At the CCSD(T)//ωB97X-D3(BJ) level, the CF⁺ + CF + 2e⁻ channel in electron ionization of gaseous C2F2 (parent molecule: difluoroacetylene) shows a thermochemical threshold energy at 0 K of 13.92 eV.
At the ωB97M-V//ωB97X-D3(BJ) level, the gas-phase dissociative electron attachment e⁻ + tBu-amd → CH3C(N)NC(CH3)3 + tBu⁻ (parent molecule: the neutral radical of the N,N'-di-tert-butylacetamidinato ligand) (remark: not checked against measurements) shows a thermochemical threshold energy at 0 K of 2.98 eV.
According to r2SCAN-D4//ωB97X-D3(BJ), the gas-phase DEA reaction GeH2(OH) + e⁻ → GeH(OH)⁻ + H (remark: not checked against measurements) has a thermochemical threshold energy at 0 K of 1.21 eV.
According to ωB97M-V//ωB97X-D3(BJ), the reaction RuS(g) + e⁻ → Ru⁺(g) + S⁻(g) + e⁻ (remark: not checked against measurements; unsure, as CCSD(T) disagrees; includes a large, rough spin-orbit shift; an atom's spin-orbit lowering may be too small) has a thermochemical threshold energy at 0 K of 8.68 eV.
According to ωB97M-V//ωB97X-D3(BJ), the gas-phase dissociative ionization e⁻ + Ru(C2H4)(CO)3 → Ru(C2H4)(CO)2⁺ + CO + 2 e⁻ (remark: not checked against measurements; far from the other functionals) has a thermochemical threshold energy at 0 K of 8.42 eV.
According to ωB97M-V//ωB97X-D3(BJ), the gas-phase dissociative ionization e⁻ + SiH3Me → SiH3⁺ + CH3 + 2 e⁻ (remark: not checked against measurements) has a thermochemical threshold energy at 0 K of 11.79 eV.
At the CCSD(T)//ωB97X-D3(BJ) level, the gas-phase dissociative electron attachment e⁻ + ZrEtCl → ZrEt⁻ + Cl (remark: not checked against measurements; a ground state's spin is unsure) shows a thermochemical threshold energy at 0 K of 4.53 eV.
According to ωB97M-V//ωB97X-D3(BJ), the gas-phase dissociative electron attachment e⁻ + SnMeI3 → SnMeI2 + I⁻ (remark: not checked against measurements) has a thermochemical threshold energy at 0 K of -0.46 eV.
At the PBE0-D3(BJ)//ωB97X-D3(BJ) level, the reaction SiOBr2(g) + e⁻ → SiBr2⁺(g) + O(g) + 2e⁻ (remark: not checked against measurements) shows a thermochemical threshold energy at 0 K of 14.42 eV.
At the CCSD(T)//ωB97X-D3(BJ) level, e + AlF3(C2H4) → C2H4 + AlF3+ + 2e (dissociative ionization, gas phase) (remark: not checked against measurements) shows a thermochemical threshold energy at 0 K of 15.22 eV.
According to r2SCAN-D4//ωB97X-D3(BJ), the gas-phase dissociative ionization e⁻ + Si(vinyl)F2 → SiF2 + C2H3⁺ + 2 e⁻ (remark: not checked against measurements) has a thermochemical threshold energy at 0 K of 10.99 eV.
According to B2GP-PLYP-D3(BJ)//ωB97X-D3(BJ), the gas-phase dissociative electron attachment e⁻ + AlH(vinyl) → Al(vinyl) + H⁻ (remark: not checked against measurements) has a thermochemical threshold energy at 0 K of 1.43 eV.
According to CCSD(T)//ωB97X-D3(BJ), the gas-phase ion-pair formation e⁻ + W(OMe) → W⁺ + OCH3⁻ + e⁻ (remark: not checked against measurements; a ground state's spin is unsure) has a thermochemical threshold energy at 0 K of 10.14 eV.
At the CCSD(T)//ωB97X-D3(BJ) level, the process ScCl2I(g) + e⁻ → ScCl2(g) + I⁺(g) + 2e⁻ (remark: not checked against measurements; includes a large, rough spin-orbit shift) shows a thermochemical threshold energy at 0 K of 14.19 eV.
At the PBE0-D3(BJ)//ωB97X-D3(BJ) level, the reaction NH2I(g) + e⁻ → NHI⁺(g) + H(g) + 2e⁻ (remark: not checked against measurements; a ground state's spin is unsure) shows a thermochemical threshold energy at 0 K of 13.41 eV.
At the B2GP-PLYP-D3(BJ)//ωB97X-D3(BJ) level, the gas-phase dissociative ionization e⁻ + Zr(CH2SiMe3)Cl3 → Zr(CH2SiMe3)Cl2⁺ (rearranged) + Cl + 2 e⁻ (remark: not checked against measurements) shows a thermochemical threshold energy at 0 K of 11.02 eV.
According to CCSD(T)//ωB97X-D3(BJ), the reaction PbOF2(g) + e⁻ → PbOF⁺(g) + F⁻(g) + e⁻ (remark: not checked against measurements; a ground state's spin is unsure) has a thermochemical threshold energy at 0 K of 8.84 eV.
At the ωB97M-V//ωB97X-D3(BJ) level, gas-phase negative ion formation via e⁻ + SiHCl → SiCl + H⁻ (remark: not checked against measurements) shows a thermochemical threshold energy at 0 K of 2.38 eV.
According to PBE0-D3(BJ)//ωB97X-D3(BJ), the gas-phase dissociative electron attachment e⁻ + InMe2(CF3) → InMe(CF3)⁻ + CH3 (remark: not checked against measurements) has a thermochemical threshold energy at 0 K of 0.66 eV.
At the PBE0-D3(BJ)//ωB97X-D3(BJ) level, the gas-phase ion-pair formation e⁻ + ScCl3(SMe2) → ScCl2(SMe2)⁺ + Cl⁻ + e⁻ (remark: not checked against measurements) shows a thermochemical threshold energy at 0 K of 7.74 eV.
At the CCSD(T)//ωB97X-D3(BJ) level, the gas-phase DEA reaction TiCl(NH2)3 + e⁻ → Ti(NH2)3⁻ + Cl (remark: not checked against measurements; some of this molecule's thresholds have a large triples correction; a ground state's spin is unsure) shows a thermochemical threshold energy at 0 K of 4.69 eV.
At the r2SCAN-D4//ωB97X-D3(BJ) level, the gas-phase dissociative ionization e⁻ + HfCl3(NHtBu) → HfCl2(NHtBu)⁺ (rearranged) + Cl + 2 e⁻ (remark: not checked against measurements) shows a thermochemical threshold energy at 0 K of 11.71 eV.
According to CCSD(T)//ωB97X-D3(BJ), the electron-induced ion-pair dissociation of gaseous CH2(SiH3)2 into SiH3⁻ and rearranged CH2SiH3⁺ (parent molecule: 1,3-disilapropane) (remark: not checked against measurements) has a thermochemical threshold energy at 0 K of 9.33 eV.
At the B2GP-PLYP-D3(BJ)//ωB97X-D3(BJ) level, the gas-phase dissociative ionization e⁻ + ZrCl3(OtBu) → ZrCl3⁺ + OtBu + 2 e⁻ (remark: not checked against measurements) shows a thermochemical threshold energy at 0 K of 13.17 eV.